Computed values

[PBEsol+DMFT] Ta2Ru3VN6 [P-6m2], using the Ta2Nb3VN6 cell parameters: largest lasting magnetic moment of any d shell in the paramagnetic regime = 0.221 μB, maximum equal-time d-shell moment = 1.681 μB, QP mass enhancement = 1.189
[PBEsol+DMFT] Rh5Cd [P4/mmm]: largest lasting magnetic moment of any d shell in the paramagnetic regime = 0.152 μB, maximum equal-time d-shell moment = 1.330 μB, QP mass enhancement = 1.247
[PBEsol+DMFT] FeTiF6 [P-1] (remark: not the ground state): largest lasting magnetic moment of any d shell in the paramagnetic regime = 3.888 μB, maximum equal-time d-shell moment = 3.903 μB
[PBEsol+DMFT] copper(III) fluoride (CuF3) [P6322], -1% biaxial strain parallel to (10-10): largest lasting magnetic moment of any d shell in the paramagnetic regime = 1.786 μB, maximum equal-time d-shell moment = 1.837 μB
[PBEsol+DMFT] Co2Al3 [P-3m1]: largest lasting magnetic moment of any d shell in the paramagnetic regime = 0.182 μB, maximum equal-time d-shell moment = 1.335 μB, QP mass enhancement = 1.338
[PBEsol+DMFT] RuAl5 [P-3m1]: largest lasting magnetic moment of any d shell in the paramagnetic regime = 0.085 μB, maximum equal-time d-shell moment = 1.442 μB, QP mass enhancement = 1.074
[PBEsol+DMFT] TiIrCo4 [F-43m]: largest lasting magnetic moment of any d shell in the paramagnetic regime = 0.656 μB, maximum equal-time d-shell moment = 1.603 μB, QP mass enhancement = 1.877
[PBEsol+DMFT] LaSc2RhZn2 [I4mm]: largest lasting magnetic moment of any d shell in the paramagnetic regime = 0.051 μB, maximum equal-time d-shell moment = 1.185 μB, QP mass enhancement = 1.015
[PBEsol+DMFT] PdPt7Si4 [I-42m]: largest lasting magnetic moment of any d shell in the paramagnetic regime = 0.006 μB, maximum equal-time d-shell moment = 0.746 μB, QP mass enhancement = 1.003
[PBEsol+DMFT] MgScTi [P3m1]: largest lasting magnetic moment of any d shell in the paramagnetic regime = 0.293 μB, maximum equal-time d-shell moment = 1.746 μB, QP mass enhancement = 1.162
[PBEsol+DMFT] Zr3TiBi2P2 [P3m1]: largest lasting magnetic moment of any d shell in the paramagnetic regime = 0.108 μB, maximum equal-time d-shell moment = 1.639 μB, QP mass enhancement = 1.056
[PBEsol+DMFT] Pd5In [R32], on the lattice of Ag5In: largest lasting magnetic moment of any d shell in the paramagnetic regime = 0.049 μB, maximum equal-time d-shell moment = 0.683 μB, QP mass enhancement = 1.109
[PBEsol+DMFT] Pd2AgSn [Fm-3m]: largest lasting magnetic moment of any d shell in the paramagnetic regime = 0.012 μB, maximum equal-time d-shell moment = 0.654 μB, QP mass enhancement = 1.016
[PBEsol+DMFT] tau-manganese aluminum, -0.8% biaxial strain parallel to (110): largest lasting magnetic moment of any d shell in the paramagnetic regime = 2.479 μB, maximum equal-time d-shell moment = 2.909 μB
[PBEsol+DMFT] VRhSn [F-43m], on the lattice of TaRhSn: largest lasting magnetic moment of any d shell in the paramagnetic regime = 0.212 μB, maximum equal-time d-shell moment = 2.058 μB
[PBEsol+DMFT] Ta4Mo [R-3m], uniaxial strain ε = +0.75% along [11-20]: largest lasting magnetic moment of any d shell in the paramagnetic regime = 0.061 μB, maximum equal-time d-shell moment = 1.718 μB, QP mass enhancement = 1.015
[PBEsol+DMFT] MoNAs [C2/m]: largest lasting magnetic moment of any d shell in the paramagnetic regime = 0.094 μB, maximum equal-time d-shell moment = 1.726 μB, QP mass enhancement = 1.087
[PBEsol+DMFT] Ta2ZrMoP4 [P3m1]: largest lasting magnetic moment of any d shell in the paramagnetic regime = 0.051 μB, maximum equal-time d-shell moment = 1.740 μB, QP mass enhancement = 1.024
[PBEsol+DMFT] VNiC [P-62m]: largest lasting magnetic moment of any d shell in the paramagnetic regime = 0.313 μB, maximum equal-time d-shell moment = 1.823 μB, QP mass enhancement = 1.353
[PBEsol+DMFT] VTaNbC3 [C2]: largest lasting magnetic moment of any d shell in the paramagnetic regime = 0.260 μB, maximum equal-time d-shell moment = 1.780 μB, QP mass enhancement = 1.182
[PBEsol+DMFT] ZrNbW2C2 [Pm]: largest lasting magnetic moment of any d shell in the paramagnetic regime = 0.000 μB, maximum equal-time d-shell moment = 1.682 μB, QP mass enhancement = 1.020
[PBEsol+DMFT] MnGa4 [Pnnm] (remark: not the ground state): largest lasting magnetic moment of any d shell in the paramagnetic regime = 3.264 μB, maximum equal-time d-shell moment = 3.469 μB
[PBEsol+DMFT] ZnNiSb2 [P-3m1], on the lattice of AuNiSb2: largest lasting magnetic moment of any d shell in the paramagnetic regime = 0.047 μB, maximum equal-time d-shell moment = 0.961 μB, QP mass enhancement = 1.114
[PBEsol+DMFT] AgCoP [P4/nmm]: largest lasting magnetic moment of any d shell in the paramagnetic regime = 0.216 μB, maximum equal-time d-shell moment = 1.389 μB, QP mass enhancement = 1.284